Simulation summary

formula; symmetry; system; method; remark; highest optical phonon frequency at Γ [cm⁻¹]
C₂Hf₂NTa; Imm2; -; PET-MAD-S 1.6 (machine-learned potential); without LO-TO splitting; 616
BaIn₂Sb₂Sr; P3̄m1; -; PET-MAD-S 1.6 (machine-learned potential); without LO-TO splitting; 144
FrRb₂Te₄V; I4̄2m; -; PET-MAD-S 1.6 (machine-learned potential); without LO-TO splitting; 309
Cd₂Hg₃Te₅; R3m; -; PET-MAD-S 1.6+D3(BJ) (machine-learned potential); without LO-TO splitting; 156
GdAgOS; P4/nmm; -; MACE-MPA-0 (machine-learned potential); without LO-TO splitting; 477
AuCoTi₆; I4/mmm; -; SevenNet-l3i5 (machine-learned potential); "doubtful: it relaxed to a cell whose proportions differ from the given one's by over 8%; without LO-TO splitting"; 222
CoMoSe4; P2/c; -; r²SCAN; without LO-TO splitting; 281
C₈H₁₂N₄; P1̄; external pressure of 1 GPa; HSE06+D3(BJ); without LO-TO splitting; 3195